Simulation summary

1. amorphous Si$_{2}$N$_{2}$O slab with 1.7 NH$_{2}$/nm², 3.4 OH/nm² and 3.4 NH/nm² on its surface, C atom (bonded to O and 2 C, and to N of the surface) of intact adsorbed acetone, coverage = 0.85/nm2: HSE06 ΔSCF on r2SCAN+rVV10 geometries (remark: not checked against measurements; one small patch, and a learned potential made the glass; the surface is metastable, as it has a lower form) core-level C 1s binding-energy shift (relative to C bonded to O and 2 C in gaseous acetone) -1.02 eV